DFT results

formula	system	method	remark	¹⁷O quadrupolar coupling constant C_Q [MHz]	EFG tensor asymmetry
amorphous In-Zn oxide (In:Zn = 5:1)	O atom (bonded to 4 In; 3.10 Å from the defect) at an O vacancy (charge 0; the missing O was bonded to 3 In; nearest metals In at 1.7 Å, In at 1.8 Å, In at 2.1 Å, In at 3.5 Å and In at 3.8 Å)	r²SCAN	such values missed their lab check; a learned potential made the glass; it may ionize in a larger cell	-2.48	0.89